Simulation summary

optB88-vdW//rev-vdW-DF2 predicts that the reaction (CH3)2NNH2* → CH3N(CH2)NH2* + H* on Rh(111) precovered with 3.0 CH2CHCH2 per nm² (1.01 nm² cell) (remark: the same calculation in rev-vdW-DF2 missed its lab check on clean surfaces' barriers; the barrier may be too high, as the path starts above the reactants' lowest state; the layer rearranges into a higher form than its reference, and a lower one may exist) has a transition-state energy relative to the adsorbed reactant of 1.10 eV and a ΔΔE_TS (covered − clean, each vs. gas phase) of 1.02 eV.
r2SCAN+rVV10//rev-vdW-DF2 predicts that CCCH(O)O* dissociation into HCOO* and C2* on Ir(100) (remark: the same calculation in rev-vdW-DF2 missed its lab check) has a transition-state energy relative to the adsorbed reactant of 0.41 eV.
rev-vdW-DF2 gives the reaction cyclo[C(CH3)N(CH3)SiHN(CH3)]* → cyclo[C(CH3)N(CH3)SiN(CH3)]* + H* on Ni/Si-terminated NiSi(010) (axes b < a < c) (remark: this method missed its lab check) a transition-state energy relative to the adsorbed reactant of 0.83 eV.
r2SCAN+rVV10//rev-vdW-DF2 predicts that the reaction Ru(MeCp)2* → Ru(cyclo[C(CH2)CHCHCHCH])(MeCp)* + H* on Ru(0001) precovered with 7.5 NH per nm² (periodic surface cell of 1.59 square nanometres) (remark: the same calculation in rev-vdW-DF2 missed its lab check on clean surfaces' barriers; the layer has a lower arrangement that the search missed) has a transition-state energy relative to the adsorbed reactant of 0.82 eV.